First-principles data

Experimentally, O2Te (P41212) has a size of the birefringence of 0.16 (paratellurite, single crystal, at 589 nm) and a refractive index of 2.35. According to HSE06, on the structure from r²SCAN, of the electrons alone, at long wavelengths, α-O$_{2}$Te [P4$_{1}$2$_{1}$2, #92] has a Δn (HSE06) of 0.129 and an index of refraction calculated with HSE06 of 2.173.
According to HSE06, on the structure from r²SCAN, of the electrons alone, at long wavelengths, As$_{2}$HfK$_{2}$O$_{6}$ [R-3m, #166] has a Δn (HSE06) of 0.252 and an index of refraction calculated with HSE06 of 1.809.
According to HSE06, on the structure from r²SCAN, of the electrons alone, at long wavelengths, B$_{2}$NaO$_{6}$Ta [R-3, #148] has a Δn (HSE06) of 0.234 and an index of refraction calculated with HSE06 of 1.775.
According to HSE06, on the structure from r²SCAN, of the electrons alone, at long wavelengths, cadmium dolomite (C$_{2}$CdMgO$_{6}$) has a Δn (HSE06) of 0.195 and an index of refraction calculated with HSE06 of 1.686.
According to HSE06, on the structure from r²SCAN, of the electrons alone, at long wavelengths, Cd(SCN)2 [C2/m] has a Δn (HSE06) of 0.418 and an index of refraction calculated with HSE06 of 1.798.
Experimentally, Bi2O9SrTa2 (Cmc21) has a refractive index of 2.25 (film, at 1064 nm). According to HSE06, on the structure from r²SCAN, of the electrons alone, at long wavelengths, Aurivillius-phase Bi$_{2}$O$_{9}$SrTa$_{2}$ [Cmc2$_{1}$, #36] has a Δn (HSE06) of 0.035 and an index of refraction calculated with HSE06 of 2.207.
According to HSE06, on the structure from r²SCAN, of the electrons alone, at long wavelengths, Ca2(O2)F2 [P-3m1] has a Δn (HSE06) of 0.048 and an index of refraction calculated with HSE06 of 1.548.
According to HSE06, on the structure from r²SCAN, of the electrons alone, at long wavelengths, HfO$_{9}$P$_{2}$Zn$_{2}$ [I4cm, #108] has a Δn (HSE06) of 0.038 and an index of refraction calculated with HSE06 of 1.685.
According to HSE06, on the structure from r²SCAN+rVV10, of the electrons alone, at long wavelengths, AlInSb$_{2}$ [P3m1, #156] has a Δn (HSE06) of 0.085 and an index of refraction calculated with HSE06 of 3.320.
At the HSE06, on the structure from r²SCAN, of the electrons alone, at long wavelengths level, C$_{2}$LiO$_{2}$ [I-4, #82] shows a Δn (HSE06) of 0.398 and an index of refraction calculated with HSE06 of 1.747.
According to HSE06, on the structure from r²SCAN+rVV10, of the electrons alone, at long wavelengths, Cs2BrCl5 [P2/m] has a Δn (HSE06) of 0.632 and an index of refraction calculated with HSE06 of 1.814.
According to HSE06, on the structure from r²SCAN, of the electrons alone, at long wavelengths, O$_{6}$SrTa$_{2}$ [P-31m, #162] has a Δn (HSE06) of 0.268 and an index of refraction calculated with HSE06 of 1.890.
At the HSE06, on the structure from r²SCAN, of the electrons alone, at long wavelengths level, Br$_{3}$Cl$_{2}$LaO$_{4}$ [C2/m, #12] shows a Δn (HSE06) of 0.510 and an index of refraction calculated with HSE06 of 1.964.
At the HSE06, on the structure from r²SCAN, of the electrons alone, at long wavelengths level, K$_{2}$MgO$_{6}$Se$_{2}$ [R-3m, #166] shows a Δn (HSE06) of 0.142 and an index of refraction calculated with HSE06 of 1.669.
At the HSE06, on the structure from r²SCAN+rVV10, of the electrons alone, at long wavelengths level, Ba2ZnO2I2 [C2/m] shows a Δn (HSE06) of 0.078 and an index of refraction calculated with HSE06 of 1.977.
According to HSE06, on the structure from r²SCAN, of the electrons alone, at long wavelengths, F$_{4}$NaSb [P2/c, #13] has a Δn (HSE06) of 0.061 and an index of refraction calculated with HSE06 of 1.439.
According to HSE06, on the structure from r²SCAN, of the electrons alone, at long wavelengths, C$_{2}$CaN$_{2}$S$_{2}$ [P-4m2, #115] has a Δn (HSE06) of 0.429 and an index of refraction calculated with HSE06 of 1.800.
According to HSE06, on the structure from r²SCAN+rVV10, of the electrons alone, at long wavelengths, N$_{2}$SrZr [R-3m, #166] has a Δn (HSE06) of 0.201 and an index of refraction calculated with HSE06 of 2.795.
At the HSE06, on the structure from r²SCAN, of the electrons alone, at long wavelengths level, Br$_{2}$F$_{2}$NaSb [P-1, #2] shows a Δn (HSE06) of 0.191 and an index of refraction calculated with HSE06 of 1.814.
At the HSE06, on the structure from r²SCAN, of the electrons alone, at long wavelengths level, F$_{4}$GaHg [P2$_{1}$/c, #14] shows a Δn (HSE06) of 0.197 and an index of refraction calculated with HSE06 of 1.621.
At the HSE06, on the structure from r²SCAN, of the electrons alone, at long wavelengths level, N$_{12}$Rb$_{2}$Zn [Pca2$_{1}$, #29] shows a Δn (HSE06) of 0.225 and an index of refraction calculated with HSE06 of 1.606.
In the lab, F4K2Mg (I4/mmm) shows a refractive index of 1.379 (at 589 nm, middle principal value). According to HSE06, on the structure from r²SCAN, of the electrons alone, at long wavelengths, K2NiF4-type F$_{4}$K$_{2}$Mg has a Δn (HSE06) of 0.002 and an index of refraction calculated with HSE06 of 1.387.
At the HSE06, on the structure from r²SCAN, of the electrons alone, at long wavelengths level, Bi$_{7}$O$_{18}$Ta$_{3}$ [C2/m, #12] shows a Δn (HSE06) of 0.106 and an index of refraction calculated with HSE06 of 2.320.
According to HSE06, on the structure from r²SCAN, of the electrons alone, at long wavelengths, C$_{4}$O$_{4}$Sr [I-4m2, #119] has a Δn (HSE06) of 0.392 and an index of refraction calculated with HSE06 of 1.695.